Calculated properties

Compound, Symmetry, Theory, Result
Li2CeN2, P-3m1, DFT (r2SCAN), electron mass (in the ab plane) 14 m_e; electron mass (along c) 8.0 m_e
C10H4CuN5O2, P-1, hybrid DFT (HSE06), calculated least direct gap 1.92 eV; calculated band gap with spin-orbit coupling 1.87 eV
La3CoAg2, Cmmm, DFT (r2SCAN), states at the Fermi level 0.72 per eV per atom
Sr2YInTe5, Cmc2_1, r2SCAN+rVV10, bulk modulus 35 GPa
MnCu4Au, Pmmm, DFT (r2SCAN), "electrons per atom (filled shells, Mn 3d) 5.6; band centre from the Fermi level (filled shells, Mn 3d) -3.35 eV; electrons per atom (filled shells, Cu 3d) 9.8; band centre from the Fermi level (filled shells, Cu 3d) -2.99 eV; electrons per atom (filled shells, Au 5d) 9.7; band centre from the Fermi level (filled shells, Au 5d) -4.97 eV"
Y2ON, C2/c, DFT (r2SCAN), resistivity times mean free path along worst axis 16.0 ×10⁻¹⁶ Ω m²
HgPSeS2, P-1, r2SCAN+rVV10 shifted to the HSE06 gap, calculated onset above band gap 0.40 eV; onset of direct absorption at 10 per μm 3.28 eV; direct absorption at 589 nm 0.00 per μm; efficiency of an ideal solar cell 0.5 μm thick by direct absorption 6.6 %
Fe6O5F7, P1, r2SCAN+U, bulk over shear modulus 2.48; longitudinal sound speed 7.03 km/s; transverse sound speed 3.60 km/s; mean sound speed 4.03 km/s; Debye temperature 537 K; minimum lattice thermal conductivity 1.6 W/(m K)